Calculated properties

chalcopyrite ZnSiP2 (space group I-42d), +0.8% biaxial strain in the (001) plane; r2SCAN; average volume per atom 19.1 Å³ per atom